cubic Y2O3 (space group Ia-3), point defect F_O, spin state with total moment 0 μB for defect charge +1 and 1 μB for defect charge 0 by HISS (remark: the host also self-traps holes; such values missed their lab check) -> vertical luminescence energy for valence-band hole capture, initial defect charge 0 4.31 eV
clean Co(0001), reaction TaCl5 → TaCl4* + Cl* (dissociative adsorption), surface supercell of 0.84 nm² by rev-vdW-DF2//r²SCAN+rVV10 (remark: r2SCAN+rVV10 missed its lab check on barriers) -> activation energy from the adsorbed state 0.09 eV, apparent activation energy (TS relative to the separated reactants) -2.57 eV, activation energy of the reverse reaction 0.37 eV
gaseous GeMe2(vinyl), name: dimethyl(vinyl)germanium by binary-encounter-Bethe (BEB) theory on G0W0 levels//ωB97X-D3(BJ) (remark: not checked against measurements) -> total ionization cross section at an incident electron energy of 50 eV 15.5 Å², total ionization cross section at an incident electron energy of 70 eV 15.9 Å², total ionization cross section at an incident electron energy of 100 eV 15.1 Å², total ionization cross section at an incident electron energy of 200 eV 11.5 Å², total ionization cross section at an incident electron energy of 500 eV 6.56 Å², total ionization cross section at an incident electron energy of 1000 eV 3.93 Å²
excess Ru atom in non-crystalline MgAl2O4, charge +3, Fermi level at the gap centre, ⟨lowest-energy site⟩ averaged over the simulation cells by PBEsol on r²SCAN geometries (remark: not checked against measurements; a learned potential made the glass) -> solution energy with bulk ruthenium as the reference state 5.11 eV, solution energy relative to a free Ru atom -2.66 eV
the product complex of the gas-phase silylation WOF4 + SiHCl3 → WO(SiCl3)F3 + HF, singlet by PW6B95-D3(BJ)//ωB97X-D3(BJ) (remark: not checked against measurements) -> ΔH(298 K) relative to separated reactants 87.7 kJ/mol
bare Pt(111), ordered monolayer of the thiol C2H6S (R-SH → RS* + ½ H2, R = ethyl), 5 molecules per nm², 1 per cell by optB88-vdW on rev-vdW-DF2 geometries (remark: this kind of calculation missed its lab check; such changes were mostly too negative; noisy by about 0.05 eV) -> work function change upon coating -2.35 eV
α-quartz GeO2 (space group P3121), Al migration by the interstitial mechanism, path: the lowest for long-range travel, charge +1 by r2SCAN (remark: not checked against measurements) -> migration barrier 2.56 eV, migration volume ΔVm = ∂Em/∂P -30.7 Å3, slope of migration energy vs. tensile biaxial strain in the (001) plane 122 meV/%, lowest (signed) strain coefficient of the migration energy among orientations, under uniaxial tension along [100] 8 meV/%, upper limit over orientations of the slope of hopping barrier versus tensile strain, uniaxial loading along [100] 81 meV/%
3C-SiC (space group F-43m), point defect Cu_Si, spin state with total moment 2 μB for defect charge +1 and 3 μB for defect charge 0 by HSE06 + one-dimensional multiphonon theory (remark: the spin is unsure; such values missed their lab check badly, and real capture can be far faster) -> direct non-radiative multiphonon capture cross-section for holes at room temperature, defect initially in charge state 0 5.6e-15 cm², direct non-radiative multiphonon capture cross-section for holes at 150 K, defect initially in charge state 0 8.2e-15 cm², direct non-radiative multiphonon capture cross-section for holes at 450 K, defect initially in charge state 0 4.3e-15 cm², Cp (300 K, direct multiphonon capture, defect charge q = 0 before capture) 5e-08 cm³/s, activation energy of the hole capture cross section near 300 K for charge state 0 -0.02 eV
cubic diamond (C), substitutional Mn atom, charge +1, 2 unpaired electrons by PBEsol (partly with r²SCAN force constants) + T-matrix (remark: not checked against measurements; leaves out scattering by the defect's spin or reorientation; from a small supercell, whose images affect the defect strongly) -> lowest-lying phonon scattering resonance frequency, phase-shift derived, sharp or broad 6.7 THz
NiSi(010) surface step CH3CCHC(CH2)O(ad) → CH2CCHC(CH2)O(ad) + H(ad) (Ni/Si-terminated, cell edges b < a < c) by rev-vdW-DF2 (remark: this method missed its lab check) -> activation energy from the adsorbed reactant 0.92 eV
cleavage of the Si–Ge bond by HF in water for the SiH(GeH3)F-GeH3 cluster model of SiGe, 3 extra explicit H2O, [etchant] = 1 M, associative pathway by r²SCAN-D4/SMD//B3LYP-D4 (remark: this method missed its lab check) -> Gibbs free energy at 25 °C of adduct intermediate Int1 referenced to the infinitely separated reactants 30.6 kJ/mol
an N vacancy with added Cl near the interface of Al2SiO5 on GaN(0001), 1.5 Å into the GaN from interface 1, the Ga face, (0001), of GaN against Al2SiO5 by r2SCAN (remark: one site in one model; the defect moves or rebonds away from this site; includes a wider rearrangement of the stack; not checked against measurements) -> binding energy with respect to atomic Cl (positive = exothermic binding), q = +2 → +2 2.11 eV, Cl binding energy Eb (free-atom reference, EF at the GaN VBM, positive = bound) 0.05 eV, energy gain on capture of a neutral Cl atom from vacuum (Fermi level at the centre of the GaN gap, positive if exothermic) 1.24 eV
transfer of CH3 from adsorbed Si(CH3)2(OC(CF3)(CHC(CF3)(O))) to the Cu(111) surface to leave adsorbed Si(CH3)(OC(CF3)(CHC(CF3)(O))) by harmonic transition-state theory on RPBE//rev-vdW-DF2 -> log₁₀ of the forward rate constant kf (s⁻¹) at 200 °C 0.6, log₁₀ of the forward rate constant kf (s⁻¹) at 300 °C 2.8, log₁₀ of the forward rate constant kf (s⁻¹) at 400 °C 4.3, log10 of the reverse rate constant in s⁻¹ at 300 °C, per site at unit coverages 9.2
sinoite (Si2N2O), point defect Ti_Si, spin state with total moment 1 μB for defect charge -1 and 2 μB for defect charge -2 by r2SCAN (remark: one charge is never the lowest (negative U); the spin is unsure; one charge would lose its carrier to a band; such barriers missed their lab check, and real ones can be far lower) -> classical electron-capture energy barrier from the crossing of the configuration-coordinate curves, initial charge -1 0.33 eV
slab of hexagonal wurtzite Al0.67Sc0.33N(0001) in contact on both sides with the (0001) surface of short-circuited ruthenium electrodes, 8 cation planes thick, ordered alloy with zigzag chains of the rarer cation, hcp Ru strained to fit the film, abrupt single-domain model, with 1/3 N removed for each outermost cation at its top interface, polarized toward the top interface, at the interface that the polarization points toward by r²SCAN+rVV10 (remark: not checked against measurements) -> interlayer spacing between the last cation layer of the film and the first electrode layer 2.33 Å, rumpling of the electrode's first atomic plane 0.19 Å, electrode Bader charge (half nearest the interface) -6.63 e/nm², mean Bader charge on the outermost nitrogen atoms of the film -2.23 e, maximum height of the film's N atoms above its outermost cation plane -0.56 Å
a free-standing (0001) film of 7 cation layers cut from wurtzite (P63mc) AlN, 2×2 cell, with 3 × (OH⁻ added on the positive face and H⁺ added on the negative face), doped with 1 La for Al per 33 Å² cell, dopants in the middle layers by one-shot HSE06 on r²SCAN+rVV10 orbitals and geometries (remark: not checked against measurements; sensitive to the arrangement of H; the k-mesh can miss a band edge) -> ionization energy at the positive polar face 5.57 eV, VBM depth below the vacuum level of the negative polar face 3.93 eV, electron affinity (positive polarization face) 2.46 eV, χ (P⁻ surface) 0.82 eV, computed band-gap energy (counting any surface states) 3.1 eV